Within r2SCAN, orthorhombic Y2Au5Zn3 (Cmc2_1) is found to have a calculated SOC-corrected band gap of 0.00 eV.
monoclinic CaAuInAl (C2/m) was studied in r2SCAN, where its calculated SOC-corrected band gap equals 0.00 eV.
1T-HfTe2 (P-3m1) was studied in HSE06, where its calculated SOC-corrected band gap equals 0.00 eV.
cubic TaNi4Pt (F-43m) was studied in r2SCAN, where its calculated SOC-corrected band gap equals 0.00 eV.
monoclinic Sr2In3Sn2 (C2/m) was studied in r2SCAN, where its calculated SOC-corrected band gap equals 0.00 eV.
Within r2SCAN, cubic K2TlCuF6 (Fm-3m) is found to have a calculated SOC-corrected band gap of 0.00 eV.
tetragonal Hf2TiPd9 (P4/mmm) was studied in r2SCAN, where its calculated SOC-corrected band gap equals 0.00 eV.
Within HSE06, hexagonal Ta3Se4 (P6_3/m) is found to have a calculated SOC-corrected band gap of 0.00 eV.
tetragonal Ta4W3 (I4/mmm) was studied in r2SCAN, where its calculated SOC-corrected band gap equals 0.00 eV.
tetragonal BaSnTe2F (P4/nmm) was studied in HSE06, where its calculated SOC-corrected band gap equals 0.00 eV.
rhombohedral Tl4Nd3DyS8 (R-3m) was studied in HSE06 (remark: 4f levels left out), where its calculated SOC-corrected band gap equals 2.05 eV.
Within r2SCAN, tetragonal Sr2Zn4AlSn3 (P-4m2) is found to have a calculated SOC-corrected band gap of 0.00 eV.